Simulation summary

Task: estimate the r2SCAN result for In5AlNAs5 (Pm).
Answer: mean distance from the N site to its 4 nearest neighbours 2.253 Å